Simulation summary

## baddeleyite (zirconia), substitutional Tc impurity at the Zr site, charge -3, spin 1, about C1 symmetry, nucleus: Zr with 7 O at 2.05 to 2.29 Å, 3.19 Å from the atom with the most spin
DD-PBE0 on HSE06 geometries results
remark: hardly checked against measurements for such a metal; this charge is never the stable one; the ground state is unsure; the isotropic part lacks core polarization
⁹¹Zr anisotropic hyperfine coupling constant b (A∥ = a + 2b): 0.35 MHz